DFT results

Formula, Symmetry, Functional, Remark, Hole eff. mass (directional harmonic avg.) [m_0]
CuScSe2, I-42d, r2SCAN+SOC, doubtful, 1.651